compound; system; method; remark; bond dissociation energy at 0 K [eV]
gas-phase TaCl4(NC4H8) fragmentation yielding TaCl4 and NC4H8; ligand: pyrrolidino; ωB97M-V//ωB97X-D3(BJ); not checked against measurements; 3.24
gas-phase dissociation Ru(C6H6)(cod) → Ru(cod) + C6H6; cod: 1,5-cyclooctadiene; PBE0-D3(BJ)//ωB97X-D3(BJ); not checked against measurements; 2.39
cleavage of the BF(NH2)–F bond in gas-phase BF2(NH2); -; CCSD(T)//ωB97X-D3(BJ); not checked against measurements; 7.31
the gas-phase dissociation Ir(MeCp)(C4H6) → Ir(C4H6) + MeCp; ligand: butadiene; PBE0-D3(BJ)//ωB97X-D3(BJ); not checked against measurements; 5.43
the gas-phase dissociation TaOBr → TaBr + O; -; ωB97M-V//ωB97X-D3(BJ); "not checked against measurements; a ground state's spin is unsure"; 7.73
the gas-phase dissociation Mo(MeCp)(CO) → Mo(MeCp) + CO; -; B2GP-PLYP-D3(BJ)//ωB97X-D3(BJ); "not checked against measurements; a ground state's spin is unsure; spin-contaminated"; 2.62
gas-phase dissociation Te(iPr)Cl → Te(iPr) + Cl; -; PBE0-D3(BJ)//ωB97X-D3(BJ); "not checked against measurements; a structure keeps a stray imaginary mode"; 2.71
gas-phase dissociation MgCl(OiPr) → Mg(OiPr) + Cl; -; ωB97M-V//ωB97X-D3(BJ); not checked against measurements; 4.87